| formula | system | functional | remark | result |
|---|---|---|---|---|
| a-In-Ga-O (cation ratio In:Ga = 2:1) | nearest metal to an H on metal at an O vacancy holding one H (charge -1; with two electrons trapped on metals) | r2SCAN ΔSCF | not checked against measurements; a learned potential made the glass; most sites may ionize in a larger cell; some sites aren't minima in HSE06; some sites include a lasting rearrangement of the glass; most sites are probably less stable than at charge +1 | 1σ spread of the Ga 2p core-level binding-energy shift over 15 sites where that atom is Ga 0.30 eV |
| amorphous In-Ga-Zn oxide (In:Ga:Zn = 1:3:6) | metal atom (of those within 4 Å) whose 1s level changes most at an O vacancy (charge +2) | HSE06 ΔSCF on r2SCAN geometries | not checked against measurements; a learned potential made the glass; most sites include a lasting rearrangement of the glass | 1σ spread of the Ga 2p core-level binding-energy shift over 7 sites where that atom is Ga 0.44 eV; 1σ spread of the In 3d core-level binding-energy shift over 6 sites where that atom is In 0.30 eV |
| a-Ga2O3 | metal with a share of the trapped electrons at an O vacancy holding one H (charge -1; with two electrons trapped on metals) | HSE06 ΔSCF on r2SCAN geometries | not checked against measurements; a learned potential made the glass; some sites aren't minima in HSE06; some sites include a lasting rearrangement of the glass | 1σ spread of the Ga 2p core-level binding-energy shift over 52 sites where that atom is Ga 0.32 eV |